At the MACE-MPA-0 (machine-learned potential) level, orthorhombic intermetallic TiNi2CuAl2 (#38) shows a V/N of 12.9 A^3/atom. According to SG4, a Pd dopant on a Cu site in tetragonal niobium copper silicide Nb4CuSi (#124) (1 in 8) has a ΔE_sub of -0.37 eV. At the r²SCAN-L level, a sheet of Hf2SSe3 shows a computed largest E_g near the Fermi energy of 1.016 eV and a computed ε(lowest unoccupied) − ε(highest occupied) of 1.016 eV. According to r2SCAN, the (101) surface of tetragonal intermetallic LaNi4Zn2 (#139) (11.7 Å film) has a work function φ of 4.52 eV. According to r²SCAN+D3(BJ), an atomically thin sheet of monoclinic hafnium zirconium vanadium selenide Hf2ZrV2Se10 (#12) (2 layers) has an average DOS within approximately ±0.2 eV of the Fermi level of 0.290 states/eV per atom and a maximum local spin moment of 1.466 μB. According to PBEsol, a Rh dopant on a Ca site in brownmillerite-type Al2Ca2O5 (1 in 8) has a total magnetic moment per cell of 1 μB and a maximum local spin moment of 0.600 μB. According to WC, a Bi dopant on a Sb site (next to 3 Cr and 3 Fe) in trigonal chromium iron antimonide CrFe3Sb4 (#164) (1 in 16) has an average DOS within approximately ±0.4 eV of the Fermi level of 1.145 states/eV per atom, an electron spin polarization in an energy window around E_F of -45.32 %, a total magnetic moment per cell of 37.78 μB and a maximum local spin moment of 3.278 μB. At the r2SCAN level, the (001) surface of monoclinic tantalum molybdenum silicide TaMo2Si6 (#12) (9.0 Å film) shows a work function φ of 4.14 eV. At the rVV10 level, ZrW2MoS8 (Cm) (remark: doubtful: it relaxed to a cell whose proportions differ from the given one's by over 8%) shows an average DOS within approximately ±0.4 eV of the Fermi level of 0.317 states/eV per atom. At the r2SCAN level, the (100) surface of tetragonal intermetallic TiCoPtGa (#119) (5.8 Å film) shows a mean distance to the closest neighbouring atom of 2.454 angstrom, a z_max − z_min of the slab's atomic positions of 4.408 angstrom and a shortest interatomic distance d_min of 2.353 angstrom. According to r2SCAN, the (100) surface of tetragonal rubidium manganese selenide RbMnSe2 (#119) (3.9 Å film) has an E_surf of 0.40 J/m^2. At the PBEsol level, the (11-20) surface of trigonal intermetallic SrYZn2Ga2 (#164) (8.9 Å film) shows an average DOS within approximately ±0.2 eV of the Fermi level of 0.682 states/eV per atom. At the WC level, Ag substituting for Cu in Ca2LaCu (P4mm) (1 in 8) shows an average DOS within approximately ±0.4 eV of the Fermi level of 1.145 states/eV per atom. At the PBEsol level, a Pd dopant on a Cu site in chalcopyrite BCuSe2 (25% Pd) (remark: doubtful) shows a total magnetic moment per cell of 0.261 μB and a maximum local spin moment of 0.087 μB. At the TM level, La2PtPdAsP (Cm) shows an average DOS within approximately ±0.4 eV of the Fermi level of 0.414 states/eV per atom. According to HSE06, tetragonal intermetallic PtPd9Ag2 (#123) has an average DOS within approximately ±0.4 eV of the Fermi level of 0.929 states/eV per atom. According to PBEsol, a Zr dopant on a La site (20-fold site) in rhombohedral intermetallic La3Pt8Ni (#166) (1 in 12) has an average DOS within approximately ±0.4 eV of the Fermi level of 0.674 states/eV per atom. At the r2SCAN level, S substituting for O (6-fold site) in RbSr2BiO5 (Immm) (1 in 20) shows a unit-cell edge length a of 4.392 angstrom, a unit-cell edge length b of 6.461 angstrom, a lattice parameter c of 11.49 angstrom, an average nearest-neighbor distance at the 2-coordinate dopant site of 2.492 angstrom and a volume change per atom of 5.059 %. According to optB88-vdW, a Cd dopant on a W site in triclinic CuO4W (1 in 4) (remark: not the ground state) has a total magnetic moment per cell of 0.010 μB and a maximum local spin moment of 0.004 μB. According to HSE06+D3(BJ), TiMo3S6Se2 (Pmm2) has an average DOS within approximately ±0.4 eV of the Fermi level of 0.215 states/eV per atom. At the WC level, rhombohedral Ag6AsBiO8 (#146) shows an average DOS within approximately ±0.4 eV of the Fermi level of 0.422 states/eV per atom. According to MS-B86bl, a neutral Sc monovacancy in rhombohedral yttrium scandium oxide YScO2 (#166) (28-atom cell) (remark: doubtful: the moment doesn't fit the electron count, so bands are partly filled on this k-mesh) has a total magnetic moment per cell of 0.556 μB and a maximum local spin moment of 0.037 μB. According to PET-OMat-S (machine-learned potential), the (10-10) surface of WCr2 (P63/mmc) (12.4 Å film) has an E_surf of 3.20 J/m^2. At the SOGGA level, the (100) surface of tetragonal strontium nickel hydride Sr2NiH5 (#107) (5.2 Å film) shows a computed bandgap energy of 0.00 eV. At the r2SCAN level, Cd substituting for Ga in YPd5Ga (P4/mmm) (1 in 4) shows a unit-cell edge length a of 4.111 angstrom, a lattice parameter c of 7.116 angstrom, an average nearest-neighbor distance at the 8-coordinate dopant site of 2.636 angstrom and a volume change per atom of 1.999 %. According to BLYP, rhombohedral zirconium nitride Zr3N2 (#167) has an average DOS within approximately ±0.4 eV of the Fermi level of 0.512 states/eV per atom. At the HSE06 level, the (100) surface of tetragonal AgO4PZn (#82) (12.8 Å film) shows an E_vac − E_VBM of 8.02 eV. At the PBEsol level, the neutral La self-interstitial in trigonal calcium lanthanum telluride CaLa2Te3 (#164) (24-atom cell, from the pure elements) shows a ΔE_f of 2.94 eV. At the LDA level, the (010) surface of monoclinic strontium tungsten oxide SrW2O6 (#12) (8.8 Å film) shows an electron affinity χ of 4.61 eV. According to PET-MAD-S 1.6 (machine-learned potential), NaLi2WO3F3 (R3) has a Θ_D (elastic) of 391.8 K. According to HSE06+D3(BJ), a vanadium dopant on a Pt site (next to 5 S and 1 Se) in triclinic Pt4S3Se3Te2 (#1) (1 in 8) has an average DOS within approximately ±0.4 eV of the Fermi level of 0.166 states/eV per atom, an electron spin polarization in an energy window around E_F of 0.79 %, a total magnetic moment per cell of 1.995 μB and a maximum local spin moment of 1.899 μB. According to PBEsol+D3(BJ), rhombohedral zinc cadmium tin oxide ZnCdSn2O6 (#146) (remark: doubtful: it includes the strain energy of another functional's geometry) has an alloy formation enthalpy from the R3c parent compounds CdSnO3 and ZnSnO3 of 15.63 meV atom⁻¹.